First-principles data

[r2SCAN meta-GGA] orthorhombic Y2Pd3 in Immm: yttrium 4d density of states at the Fermi energy per eV per yttrium atom = 0.71, palladium 4d density of states at the Fermi energy per eV per palladium atom = 0.15
[r2SCAN+rVV10 shifted to the HSE06 gap] RbNaMoS4 in P21/m: principal refractive index at 589 nm (axis inclined 47° to c) = 2.65, n(589 nm) at 28° from the a axis = 2.67, refractive index for 589 nm light polarised parallel to the b-axis = 2.80